Calculated properties

DFT (r2SCAN) run on Al₅Rh₃ (space group P-6m2) finished: formation energy = -0.62 eV per atom
DFT (r2SCAN) run on AsFSrZn (space group P4/nmm) finished: formation energy = -2.12 eV per atom
DFT-PBEsol run on GaHf₂O (space group R3m), constrained to the Ti₂GaO lattice finished: lowest optical phonon at the zone centre (negative if imaginary) = 95.01 cm⁻¹
r2SCAN+D3(BJ) run on AlLaLi₂O₄ (space group I-42m), +2.4% biaxial strain parallel to (110), zero out-of-plane strain (remark: without LO-TO splitting) finished: highest zone-center phonon frequency = 677 cm⁻¹
DFT-PBEsol run on B₂Mn₂Tb (space group I4/mmm) (remark: not the ground state; without LO-TO splitting) finished: highest zone-center phonon frequency = 551 cm⁻¹
hybrid DFT (HSE06) run on Al₂GaN₄Sc (space group Cmmm), +0.75% [100] uniaxial strain finished: lowest optical phonon at the zone centre (negative if imaginary) = 179.3 cm⁻¹
DFT-PBEsol run on half-Heusler BiCoHf (space group F-43m) finished: mean electron effective mass = 1.45 electron masses
hybrid DFT (HSE06) run on SrIr2As2 (space group I4/mmm) finished: density of states within about 0.2 eV of the Fermi level = 0.327 states/eV per atom
DFT-PBEsol run on Al₉TiY₂ (space group P-3m1) finished: volume = 17.6 Å³ per atom
hybrid DFT (HSE06) run on Cu₃O₂Rb (space group P-3m1) finished: volume = 21.2 Å³ per atom
PET-MAD-S 1.6 (machine-learned potential) run on chalcopyrite copper indium ditelluride finished: formation energy = -0.37 eV per atom [measured: formation enthalpy = -107.1 kJ/mol, or -0.2775 eV/atom]
DFT-PBEsol run on lanthanum orthoniobate (space group P2/c) finished: formation energy = -3.21 eV per atom
PET-MAD-S 1.6 (machine-learned potential) run on Cu₆S₈SnW (space group F-43m) finished: Poisson's ratio (Hill average) = 0.324, longitudinal speed of sound in a polycrystal = 4.327 km/s, transverse speed of sound in a polycrystal = 2.210 km/s, elastic Debye temperature = 273.0 K
hybrid DFT (HSE06) run on La₂NPtZn (space group P4/mmm) (remark: without LO-TO splitting) finished: highest zone-center phonon frequency = 601 cm⁻¹
PBEsol+SOC run on Au₂CuZn (space group P4/mmm) (remark: doubtful) finished: mean Fermi velocity = 10.90 10⁵ m/s
DFT (r2SCAN) run on As₂CaCs₂Mg (space group P-4m2) finished: mean electron effective mass = 0.23 electron masses
r2SCAN-L run on Al₃Cu₂ (space group P-3m1) finished: density of states within about 0.2 eV of the Fermi level = 0.240 states/eV per atom
DFT (LDA) run on AsO₄P (space group Cmcm) (remark: doubtful: it relaxed to a cell whose proportions differ from the given one's by over 8%; without LO-TO splitting) finished: highest zone-center phonon frequency = 1078 cm⁻¹
hybrid DFT (HSE06) run on AlGa₃GeSb₂Te (space group Cm) finished: density = 5.048 g/cm³, mean distance to the nearest neighbour = 2.540 Å, lattice constant a = 8.578 Å, lattice constant b = 8.589 Å, lattice constant c = 7.421 Å, β of the conventional cell = 125.1 °
DFT (r2SCAN) run on Br₃ClGeNa₂ (space group Amm2) (remark: doubtful: the cell and its end members may not have kept one structure) finished: energy of mixing from Na2GeBr4 and Na2GeCl4 in the Cmmm structure = 6.946 meV/atom
DFT-PBEsol run on Mg₈SSeTe₆ (space group Pm) finished: static dielectric constant = 8.0
HSE06+D3(BJ) run on HfSe₃Te₃Zr₂ (space group P3m1), at 3 gigapascals finished: density of states within about 0.2 eV of the Fermi level = 0.190 states/eV per atom
DFT-PBEsol run on Al₂GeMgN₄ (space group I-42m) finished: volume = 11.1 Å³ per atom
DFT-PBEsol run on Ga₃Hf₂W (space group R-3m) finished: bulk modulus = 159 GPa
DFT-PBEsol run on ZrTaAs2 (space group P-6m2) finished: density of states within about 0.2 eV of the Fermi level = 0.508 states/eV per atom, shear modulus (Hill average) = 66.51 GPa, Young's modulus (Hill average) = 173.7 GPa, elastic constant C11 = 195.7 GPa, elastic constant C12 = 108.4 GPa, elastic constant C13 = 131.4 GPa
PBE0 run on Ag₂BiGaSe₄ (space group I-4) (remark: without LO-TO splitting) finished: highest zone-center phonon frequency = 225 cm⁻¹
DD-PBE0 run on InGa2P2Sb (space group Imm2), -1.5% uniaxial strain along [010] finished: computed band gap = 0.59 eV
hybrid DFT (HSE06) run on monoclinic CaGe₂O₅ finished: computed smallest direct gap = 4.653 eV
rVV10 run on Al₃GaInSb₅ (space group Imm2) finished: hole mass (harmonic mean over directions) = 0.091 m_e
DFT (r2SCAN) run on GaHf₂Sb₃ (space group P-4m2), at 6 gigapascals finished: change in volume = -5.207 %
DFT-PBEsol run on KLi₂S₄Sb (space group I-42m), +3% shear deformation between [110] and [001] finished: lowest optical phonon at the zone centre (negative if imaginary) = 82.06 cm⁻¹, mean electronic relative permittivity = 4.725, long-wavelength refractive index (mean over directions) = 2.174
MACE-MPA-0 (machine-learned potential) run on Al₄TiY (space group F-43m) finished: volume = 18.1 Å³ per atom